Computed values

A Zn atom (neighbours O at 1.89, 1.92, 1.95 and 2.08 Å; nearest metal Ga at 3.15 Å; 2.8 Å from the defect) at interstitial H (charge 0; as H on metal; nearest metals Zn at 1.7 Å, Ga at 2.1 Å, Zn at 2.8 Å, Ga at 3.2 Å and In at 3.4 Å) in amorphous phase of InGaZnO₄ (3 K/ps quench) was studied in HSE06 on r2SCAN geometries (remark: a learned potential made the glass; this form is never the stable one in HSE06), where its s-projected atomic spin population (PAW sphere) equals -0.001 electrons, its α minus β p-electron population in the atom's PAW sphere equals -0.001 electrons and its spin-up minus spin-down d occupation in the atom's PAW sphere equals 0.000 electrons.